DFT results

monoclinic Mn4FeNi5(110) (C2/m, monoclinic), 7.7-Å-thick slab
functional: MACE-MPA-0 (machine-learned potential)
surface energy per unit area: 2.0 J/m^2

hexagonal Zr2V3Ru(10-10) (P63/mmc, hexagonal), 9.0-Å-thick slab
functional: HSE06 hybrid DFT
remark: doubtful: it includes the strain energy of another functional's geometry
surface energy per unit area: 2.4 J/m^2

orthorhombic Sr2AgGa (Amm2, orthorhombic)
functional: r2SCAN meta-GGA
density of electronic states g(E) within roughly 0.4 eV on either side of the Fermi level: 0.746 states/eV per atom

monoclinic Mg2Pd3Zn4(100) (C2/m, monoclinic), 8.3-Å-thick slab
functional: EV93
density of electronic states g(E) within roughly 0.2 eV on either side of the Fermi level: 0.336 states/eV per atom

rhombohedral Ti3V3Pt2 (R32, rhombohedral)
functional: HSE03
calculated Eg: 0.0 eV

Pb3S2Se (Immm), (001) surface, 12.7 Å film
functional: GGA-PBEsol
electron affinity χ: 3.6 eV

rhombohedral Y4SeS2(10-11) (R-3m, rhombohedral), 10.0-Å-thick slab
functional: r2SCAN meta-GGA
mean nearest-neighbour distance: 2.695 Å
slab thickness between the outermost nuclei: 9.503 Å
minimum nearest-neighbour distance: 2.611 Å

tetragonal TiPtAu(001) (P4/nmm, tetragonal), 8.5-Å-thick slab
functional: r2SCAN meta-GGA
mean nearest-neighbour distance: 2.714 Å
slab thickness between the outermost nuclei: 7.116 Å
minimum nearest-neighbour distance: 2.676 Å

monoclinic La2Zn4Ge2CN (C2/m, monoclinic)
functional: r2SCAN meta-GGA
E_form: -0.4 eV atom⁻¹

monoclinic ordered Zr0.5Ti0.5Te2 (P2/m, monoclinic), titanium-site iron (FeTi), 1/4 substitution
functional: r2SCAN meta-GGA
remark: doubtful: it includes the strain energy of another functional's geometry
ΔE_sub: 2.8 eV

rhombohedral Sb (R-3m, rhombohedral), palladium at a substitutional site (PdSb), 1/32 substitution
functional: HISS
density of electronic states g(E) within roughly 0.4 eV on either side of the Fermi level: 0.238 states/eV per atom

monoclinic Zr3Ru2Si4(010) (C2/m, monoclinic), 4.0-Å-thick slab
functional: r2SCAN meta-GGA
surface energy per unit area: 2.1 J/m^2

rhombohedral MgSc2Pd4Sn(11-20) (R-3m, rhombohedral), 6.8-Å-thick slab
functional: HISS
remark: doubtful: it includes the strain energy of another functional's geometry
surface energy per unit area: 1.3 J/m^2

orthorhombic BaSrCdPBi(100) (Cmc21, orthorhombic), 4.6-Å-thick slab
functional: GGA-PBEsol
calculated Eg^dir: 0.293 eV

La2NiS (Cmcm), (001) surface, 6.2 Å film
functional: GGA-PBEsol
work function Φ: 2.9 eV

rhombohedral Mg2AlBiO6 (R3, rhombohedral), neutral magnesium monovacancy (VMg) (site 2 of 2), 40-atom supercell
functional: r2SCAN meta-GGA
avg. 1NN radial relaxation around the defect (+ outward, − inward): 0.156 Å
max. displacement of host atoms: 0.187 Å

Ti2Cr2C3 (C2/m), (001) surface, 14.4 Å film
functional: GGA-PBEsol
density of electronic states g(E) within roughly 0.2 eV on either side of the Fermi level: 0.598 states/eV per atom
near-EF spin polarization: -0.55 %
largest local magnetic moment (spin contribution): 1.089 Bohr magnetons

trigonal CoFe (P-3m1, trigonal), cobalt-site manganese (MnCo) (site 2 of 3), 1/18 substitution
functional: GGA-PBEsol
density of electronic states g(E) within roughly 0.4 eV on either side of the Fermi level: 0.822 states/eV per atom
near-EF spin polarization: -42.95 %
total spin magnetic moment of the cell: 79.06 Bohr magnetons
largest local magnetic moment (spin contribution): 2.724 Bohr magnetons

PdNiSn, (010) film, film thickness ~9 Å, plane indexed on the ordered lattice, Cu replacing the outermost Pd atoms
functional: vdW-DF-cx
density of electronic states g(E) within roughly 0.2 eV on either side of the Fermi level: 0.471 states/eV per atom

tetragonal Ti4TaN4(100) (I4/m, tetragonal), 6.6-Å-thick slab
functional: r2SCAN meta-GGA
work function Φ: 2.9 eV

monoclinic RuCo4Rh4 (Cm, monoclinic)
functional: MACE-MPA-0 (machine-learned potential)
E_form: 0.1 eV atom⁻¹

La2ZnIn (P4/mmm), (110) surface, 5.3 Å film
functional: vdW-DF2
remark: doubtful: the cells may differ in a second way, such as a distortion that only some of them made, so their differences needn't come from the stated change
density of electronic states g(E) within roughly 0.2 eV on either side of the Fermi level: 1.302 states/eV per atom

Pd2Sn4Sb (R-3m)
functional: HSE06 hybrid DFT
density of electronic states g(E) within roughly 0.4 eV on either side of the Fermi level: 0.386 states/eV per atom

Al5GaS6 (Cm)
functional: rev-vdW-DF2
E_form: -0.9 eV atom⁻¹

tetragonal Rh2ZnIn5(001) (P42/m, tetragonal), 10.7-Å-thick slab
functional: GGA-PBEsol
density of electronic states g(E) within roughly 0.2 eV on either side of the Fermi level: 0.494 states/eV per atom

cubic BaFeO3, iron-site aluminum (AlFe), 1/7 substitution
functional: r2SCAN meta-GGA
density of electronic states g(E) within roughly 0.4 eV on either side of the Fermi level: 0.228 states/eV per atom
near-EF spin polarization: -6.09 %
total spin magnetic moment of the cell: 23.12 Bohr magnetons
largest local magnetic moment (spin contribution): 3.154 Bohr magnetons

β-MgMoO4 (C2/m), Hf substituting for Mo (site 1 of 2), 1 in 4
functional: r2SCAN meta-GGA
remark: doubtful: it includes the strain energy of another functional's geometry
ΔE_sub: 1.6 eV

trigonal InB2P2As(11-20) (P3m1, trigonal), 7.0-Å-thick slab
functional: r2SCAN+SOC
ionization potential: 5.1 eV

monoclinic ZnBi2O4 (C2/m, monoclinic)
functional: r2SCAN meta-GGA
calculated Eg: 2.2 eV

orthorhombic NbSi2C3 (Imm2, orthorhombic)
functional: GGA-PBEsol
elastic-constant Debye temperature TD: 645.9 K

monoclinic Ba2Pt2Al3 (C2/m, monoclinic)
functional: r2SCAN meta-GGA
E_form: -0.8 eV atom⁻¹

Sr2GeO4 (Fddd), (010) surface, 7.8 Å film
functional: OFR2
ionization potential: 5.2 eV